formula & space group & system & method & remark & result \\
\hline
Hf(MeCp)2N adsorbed on Hf/N-terminated HfN(100) & - & - & rev-vdW-DF2 & this method missed its lab check; an adsorbate's ring lies on the surface, and has nearly left its metal & formation energy (against Hf(s), CH4(g), NH3(g) and H2(g)) 8.78 eV \\
diamond cubic Si & Fd-3m & C on Si's site next to N on Si's site, net spin 1 μB at charge 0 and 0 μB at charge -1 & DD-r²SCAN & - & transition level above valence band (0/-1) 0.58 eV; transition level below conduction band (0/-1) 0.57 eV \\
alpha-alumina & No. 167 & substitutional Pt on the Al site, charge -1, spin 1, about C3 symmetry, nucleus: O with 3 Al at 1.81 to 1.95 Å and 1 Pt at 2.22 Å, 2.22 Å from the atom with the most spin, mean of 3 alike & HSE06 & - & net p spin on the atom (in its PAW sphere) 0.084 electrons \\
reaction MoF₅* + Si* → MoF₄* + SiF* on Mo(110) precovered with 10.7 Si per nm² & - & 1.12 nm² of surface per periodic cell & harmonic transition-state theory on rev-vdW-DF2 & this method missed its lab check on clean surfaces' barriers; a ligand has nearly left the adsorbed molecule; an adsorbed state may be short-lived; the surface itself rearranges; the path may rise further; only an estimate, as no saddle converged; may be too fast, as any rise to the separated fragments isn't counted & log10 of the forward rate constant in s⁻¹ (200 °C, per site at unit coverages) 0.1; log10 of the forward rate constant in s⁻¹ (300 °C, per site at unit coverages) 2.2; log10 of the forward rate constant in s⁻¹ (400 °C, per site at unit coverages) 3.6 \\
low-density amorphous InGaZnO₄ (mass density 5.53 g/cm³) containing an H_i defect & - & 168-atom model no. 4 & HSE06 (relaxed in HSE06) + transition-state theory with r²SCAN prefactors & a learned potential made the glass; the activation energy is too high, to judge by measurements; corrected for the glass's own relaxation & log10 of the defect's diffusivity in cm²/s (at 100 °C, Fermi level at the conduction band minimum, with trapping at charge -1) -19.2 \\
cubic ZrC (zirconium carbide) & No. 225 & Ti diffusing interstitially & RPBE on r²SCAN geometries & not checked against measurements & migration barrier (in all three dimensions) 1.61 eV; solution energy at the highest saddle (against bulk Ti) 7.72 eV \\
an extra Ca atom in amorphous Zr2Al2O7 & - & charge +2, Fermi level at mid-gap, mean over cells' lowest sites & DD-PBE0 on r²SCAN geometries & not checked against measurements; a learned potential made the glass & solution energy (against a free Ca atom) -6.03 eV \\
GaN(0001) with 0.75 ML Cl (relative to top-layer Ga) & - & etch step *GaCl + *N + HF(g) + HF(g) → *GaCl-F + *N-H + HF(g), where F is shared with Ga and Ga (HF splitting its H-F bond over GaCl and N, with a second HF as the proton's relay), at one NGa₄ unit with initial-state N–Ga distances of 1.93, 1.94, 1.95 and 1.98 Å, lateral cell area 1.05 nm² & RPBE//r²SCAN+rVV10 & not checked against measurements; a higher saddle may lie on the way; other bonds change too; the polar slab has an unscreened field; the saddle covers only a later part of the step & activation barrier (from the adsorbed state) 1.95 eV; transition-state energy (relative to the separated reactants) 2.25 eV; overall barrier (largest rise from any state to a later one, desorption included) 2.25 eV \\